DFT results

compound; symmetry; functional; remark; result; observed
CdNiSnSe4; I-4; r2SCAN; not the ground state; "density 5.404 g/cm³; mean distance to the nearest neighbour 2.445 Å; lattice constant a 5.851 Å; lattice constant c 10.87 Å; mean distance from the Ni site to its 4 nearest neighbours 2.378 Å"; -
CdZn4Te5; No. 44; r2SCAN; -; "density 5.638 g/cm³; mean distance to the nearest neighbour 2.664 Å; lattice constant a 4.380 Å; lattice constant b 21.95 Å; lattice constant c 6.201 Å; mean distance from the Cd site to its 4 nearest neighbours 2.813 Å"; -
K5AuAs2; No. 166; HSE06; -; "density 3.471 g/cm³; mean distance to the nearest neighbour 3.090 Å; lattice constant a 5.732 Å; lattice constant c 27.36 Å; mean distance from the As site to its first shell of neighbours 2.494 Å"; -
InGa3N3Sb; No. 156; r2SCAN; -; "density 5.997 g/cm³; mean distance to the nearest neighbour 2.067 Å; lattice constant a 3.267 Å; lattice constant c 14.61 Å; mean distance from the N site to its 4 nearest neighbours 2.022 Å"; -
Ru2Co2Ni; No. 10; PBEsol; -; "density 10.62 g/cm³; mean distance to the nearest neighbour 2.494 Å; lattice constant a 4.481 Å; lattice constant b 2.582 Å; lattice constant c 10.35 Å; β of the conventional cell 98.39 °"; -
VAu3; I4/mmm; r2SCAN; not the ground state; "density 15.73 g/cm³; mean distance to the nearest neighbour 2.864 Å; lattice constant a 4.133 Å; lattice constant c 7.931 Å; mean distance from the Au site to its 12 nearest neighbours 2.883 Å"; -
PtTiGeSi; No. 31; r2SCAN; -; "density 8.900 g/cm³; mean distance to the nearest neighbour 2.526 Å; lattice constant a 3.630 Å; lattice constant b 5.607 Å; lattice constant c 6.301 Å; mean distance from the Ti site to its 10 nearest neighbours 2.744 Å"; -
C4BiSbO6; No. 8; HSE06+D3; -; "density 4.718 g/cm³; mean distance to the nearest neighbour 1.512 Å; lattice constant a 10.10 Å; lattice constant b 7.795 Å; lattice constant c 4.260 Å; β of the conventional cell 94.43 °"; -
Ti2ZnAl; No. 139; r2SCAN; -; "density 5.015 g/cm³; mean distance to the nearest neighbour 2.795 Å; lattice constant a 3.953 Å; lattice constant c 7.972 Å; mean distance from the Al site to its 12 nearest neighbours 2.803 Å"; -
HfCdZn; No. 129; r2SCAN; -; "density 10.38 g/cm³; mean distance to the nearest neighbour 2.874 Å; lattice constant a 3.074 Å; lattice constant c 12.06 Å; mean distance from the Cd site to its 14 nearest neighbours 3.140 Å"; -
InGa2N3; P3m1; r2SCAN; -; "density 6.439 g/cm³; mean distance to the nearest neighbour 1.970 Å; lattice constant a 3.297 Å; lattice constant c 16.23 Å; mean distance from the Ga site to its 4 nearest neighbours 1.982 Å"; -
Ba2SnI6; C2/m; r2SCAN+rVV10; -; "density 4.641 g/cm³; mean distance to the nearest neighbour 3.283 Å; lattice constant a 19.17 Å; lattice constant b 4.891 Å; lattice constant c 8.814 Å; β of the conventional cell 90.14 °"; -
ZrNb4; C2/m; r2SCAN; -; "density 8.134 g/cm³; mean distance to the nearest neighbour 2.856 Å; lattice constant a 13.93 Å; lattice constant b 4.651 Å; lattice constant c 2.942 Å; β of the conventional cell 97.58 °"; -
NiRhSi4; No. 123; r2SCAN; -; "density 5.440 g/cm³; mean distance to the nearest neighbour 2.360 Å; mean distance from Ni to its 8 nearest neighbours 2.347 Å; mean distance from Rh to its 8 nearest neighbours 2.426 Å"; -
MgHf4InN2; P-6m2; r2SCAN; -; "density 10.77 g/cm³; mean distance to the nearest neighbour 2.463 Å; lattice constant a 3.234 Å; lattice constant c 15.00 Å; mean distance from the Hf site to its 3 nearest neighbours 2.240 Å"; -
Ga2C; No. 194; r2SCAN; -; "density 6.136 g/cm³; mean distance to the nearest neighbour 2.135 Å; lattice constant a 3.220 Å; lattice constant c 9.131 Å; mean distance from the Ga site to its 3 nearest neighbours 2.135 Å"; -
Mo3Si2; No. 127; PBEsol; -; "density 8.121 g/cm³; mean distance to the nearest neighbour 2.506 Å; lattice constant a 6.573 Å; lattice constant c 3.256 Å; mean distance from the Mo site to its first shell of neighbours 2.537 Å"; Mo3Si2 (tetragonal, I4/mcm): density = 8.08 g/cm³ (theoretical density)
Mg2LaAgF8; No. 139; r2SCAN; -; "density 4.885 g/cm³; mean distance to the nearest neighbour 2.244 Å; lattice constant a 5.208 Å; lattice constant c 11.21 Å; mean distance from the Mg site to its 8 nearest neighbours 2.206 Å"; -
Bi2Ga2STe5; No. 160; r2SCAN+rVV10; -; "density 6.883 g/cm³; mean distance to the nearest neighbour 2.854 Å; lattice constant a 4.135 Å; lattice constant c 60.00 Å; mean distance from the Ga site to its 6 nearest neighbours 2.881 Å"; -
FeC4O4; Ibam; r2SCAN+rVV10; -; "density 2.254 g/cm³; mean distance to the nearest neighbour 1.215 Å; lattice constant a 6.656 Å; lattice constant b 13.68 Å; lattice constant c 5.433 Å; mean distance from Fe to its 4 nearest neighbours 1.791 Å"; -
BaHOI; No. 186; r2SCAN; -; "density 4.392 g/cm³; mean distance to the nearest neighbour 1.975 Å; lattice constant a 4.534 Å; lattice constant c 11.94 Å; mean distance from the I site to its 13 nearest neighbours 3.684 Å"; -
Na2HgGeTeSSe2; No. 1; PBEsol; -; "density 4.973 g/cm³; mean distance to the nearest neighbour 2.484 Å; lattice constant a 5.530 Å; lattice constant b 5.936 Å; lattice constant c 6.908 Å; mean distance from the Na site to its 4 nearest neighbours 2.965 Å"; -
AgZn2; No. 164; r2SCAN; -; "density 8.647 g/cm³; mean distance to the nearest neighbour 2.718 Å; lattice constant a 2.825 Å; lattice constant c 6.631 Å; mean distance from the Ag site to its 12 nearest neighbours 2.800 Å"; -
Pd3Nb2O8; P-1; r2SCAN; -; "density 6.046 g/cm³; mean distance to the nearest neighbour 1.943 Å; lattice constant a 5.123 Å; lattice constant b 5.556 Å; lattice constant c 6.597 Å; mean distance from the Pd site to its 4 nearest neighbours 2.027 Å"; -